## bare Mo(110), reaction HfCl4 → HfCl3* + Cl* at a full inhibitor layer of (dimethylamino)trimethylsilane (bound by SiMe3(NMe2) → SiC5H14N* + ½ H2; 2.0 per nm²), 1.54 nm² cell, gas at 10 Pa
transition-state theory on r2SCAN+rVV10 results
remark: not checked against measurements; from a constrained structure, not a true saddle; other bonds change too; the inhibitors move aside, over an unknown barrier; the rate leaves out the wait in a deeper state, so may be far too fast; the top may be a constrained point on the way into the layer; with estimated vibrations
log10 of the site-normalized net reaction rate in s⁻¹ at 150 °C, with competing channels neglected: 0.8
log10 of the site-normalized net reaction rate in s⁻¹ at 250 °C, with competing channels neglected: 0.6
log10 of the site-normalized net reaction rate in s⁻¹ at 350 °C, with competing channels neglected: 0.4

## the reaction NiCl2* + H* → NiCl* + HCl* on Al/Ni-terminated NiAl(110)
rev-vdW-DF2 results
remark: this method missed its lab check
ETS − EIS, with the reactants adsorbed separately as the initial state: 1.47 eV